DFT results

(310) Fe13Si3 surface [No. 221]; DFT-r2SCAN; surface energy 2.4 J/m²
V2Cu3Sb4 [P63/mmc], (10-11) surface; DFT-r2SCAN; surface energy 0.9 J/m²
(100) sigma-phase Al4Ta11 surface; DFT-r2SCAN; surface energy 2.4 J/m²
(31-2) CeCa4N4 surface [No. 12]; DFT-r2SCAN; surface energy 0.7 J/m²
(110) BeCdSe2 surface [No. 122]; DFT-r2SCAN; surface energy 0.4 J/m²
(10-10) Au6Ca2Sb surface [No. 164]; DFT-r2SCAN; surface energy 0.7 J/m²
CdZn2S3 [Cmc21], (010) surface; DFT-r2SCAN; surface energy 0.5 J/m²
(312) Zr2Si surface [No. 140]; r2SCAN+rVV10; surface energy 2.4 J/m²